DFT results

We ran r²SCAN on Hf2Zr3Co2 in C2/m (remark: metallic, and in good metals electrons carry most of the heat) and found that its K/G is 2.72, its longitudinal sound velocity is 4.21 km s⁻¹, its shear-wave speed c_s is 2.09 km s⁻¹, its average speed of sound is 2.35 km s⁻¹, its Θ_D is 261 K and its κ_L,min is 0.65 W/(m K). When MnRu3 in P63/mmc is calculated with r²SCAN (remark: metallic, and in good metals electrons carry most of the heat), the K/G is 1.77, the longitudinal sound velocity is 6.11 km s⁻¹, the shear-wave speed c_s is 3.47 km s⁻¹, the average speed of sound is 3.85 km s⁻¹, the Θ_D is 482 K and the κ_L,min is 1.3 W/(m K). When CaLa6In5 in Immm is calculated with r²SCAN (remark: metallic, and in good metals electrons carry most of the heat), the K/G is 3.35, the longitudinal sound velocity is 3.15 km s⁻¹, the shear-wave speed c_s is 1.46 km s⁻¹, the average speed of sound is 1.64 km s⁻¹, the Θ_D is 154 K and the κ_L,min is 0.34 W/(m K). We ran r²SCAN on LaCo2Sb2 in P4/nmm (remark: metallic, and in good metals electrons carry most of the heat) and found that its K/G is 2.17, its longitudinal sound velocity is 4.55 km s⁻¹, its shear-wave speed c_s is 2.43 km s⁻¹, its average speed of sound is 2.72 km s⁻¹, its Θ_D is 298 K and its κ_L,min is 0.71 W/(m K).